Computed values

| compound | symmetry | case | experiment | functional | remark | result |
|---|---|---|---|---|---|---|
| orthorhombic titanium molybdenum niobium silicide (TiMo$_{2}$NbSi$_{4}$) | Pmm2 | - | - | PBEsol | - | density of states within about 0.2 eV of the Fermi level 0.509 states/eV per atom |
| TaAs | P63mc | - | - | MACE-MPA-0 (machine-learned potential) | - | energy relative to the I41md structure 587.3 meV/atom |
| chalcopyrite CuInSe2 | I-42d | at 2 GPa | - | PBE | - | lowest optical phonon at the zone centre (negative if imaginary) 53.24 cm⁻¹ |
| orthorhombic titanium tin oxide (Ti$_{2}$Sn$_{3}$O$_{10}$) | Cmmm | - | - | rigid-ion Morse (force field) | - | lowest optical phonon at the zone centre (negative if imaginary) 88.68 cm⁻¹ |
| LiCa2LaTi4O12 | I4/mmm | at 16 GPa | - | HSE06 | - | calculated band gap 3.58 eV |
| rhombohedral PbSiCS | R3m | under 2 GPa pressure | - | r²SCAN | - | volume 21.2 Å³/atom |
| rhombohedral Li$_{2}$Pd$_{3}$SO$_{8}$ | R$\bar{3}$m | - | - | LDA | doubtful: it includes the strain energy of another functional's geometry | formation energy -1.15 eV/atom |
| CsCl-type CoFe | - | (001) biaxial strain, ε = -2% | unstrained CoFe (Pm-3m): saturation moment per atom 2.4 μB (nearly complete atomic order) | r2SCAN+rVV10 | - | magnetic moment 2.39 μB/atom |
| boron antimonide | - | freestanding sheet | - | PET-OMat-S+D3(BJ) (machine-learned potential) | without LO-TO splitting | highest zone-center phonon 703 cm-1 |
| rhombohedral ordered MnFe$_{2}$Ge$_{0.25}$Si$_{0.75}$ | R3m | - | - | PBE | - | largest spin moment on one atom 2.550 μB |
| trigonal intermetallic Pt$_{2}$In$_{3}$ | P$\bar{3}$m1 | - | - | PET-OMat-S (machine-learned potential) | - | formation energy -0.47 eV/atom |
| In2AlSb3 | P-3m1 | - | - | PET-MAD-S 1.6 (machine-learned potential) | - | volume 26.5 Å³/atom |
| monoclinic ordered Hf$_{0.5}$Zr$_{0.5}$GeO$_{4}$ | P2 | (100) biaxial strain, ε = -0.5% | - | r²SCAN | - | lattice constant a 5.440 Å; lattice constant b 5.420 Å; lattice constant c 5.594 Å; density 6.191 g/cm³; mean distance to the nearest neighbour 1.905 Å; shortest distance from Hf to its first shell of neighbours 2.030 Å |
| rhombohedral ordered Mg$_{0.5}$Hg$_{0.5}$Se | R3m | (0001) biaxial strain, ε = +0.8% | - | PBE | - | volume 29.1 Å³/atom |
| orthorhombic indium copper oxide (InCuO) | Cmme | - | - | revPBE | doubtful: it relaxed to a cell whose proportions differ from the given one's by over 8% | volume 19.2 Å³/atom |
| antiperovskite Fe$_{3}$RhN | - | - | - | PBEsol | - | volume 10.8 Å³/atom |
| orthorhombic tantalum titanium silicide (TaTiSi$_{2}$) | Cmmm | - | - | MACE-MPA-0 (machine-learned potential) | - | volume 15.1 Å³/atom |
| monoclinic gold indium antimonide (Au$_{2}$InSb) | P2$_{1}$/m | - | - | PBE | - | mean distance from the Au site to its 7 nearest neighbours 2.920 Å |
| orthorhombic ordered VSi$_{0.75}$Ge$_{0.25}$ | Pmmm | - | - | PET-OMAD-S (machine-learned potential) | - | bulk modulus 166 GPa |
| monoclinic Li$_{2}$Pd$_{2}$PtSN$_{8}$ | C2/m | - | - | r²SCAN | - | density of states within about 0.4 eV of the Fermi level 0.545 states/eV per atom |
| cubic cesium lead triiodide | - | - | a = 6.289 Å (cubic perovskite) | r²SCAN | - | lattice constant a 6.348 Å; density 4.678 g/cm³; mean distance to the nearest neighbour 3.437 Å |
| TiH | P42/mmc | at 10 GPa | - | PBEsol | - | density of states within about 0.2 eV of the Fermi level 0.535 states/eV per atom; mean Fermi velocity 2.485 10⁵ m/s |
| tetragonal strontium hafnium tin oxide (Sr$_{3}$HfSn$_{2}$O$_{9}$) | P4/mmm | - | - | HSE06 | - | calculated band gap 3.57 eV |
| monoclinic ordered Ge$_{2.5}$Si$_{0.5}$N$_{4}$ | Pm | ε = +1% along [010], all other strain components zero | - | MACE-MPA-0 (machine-learned potential) | - | energy relative to the unstrained cell 1.413 meV/atom; uniaxial stress, positive in tension 3.651 GPa |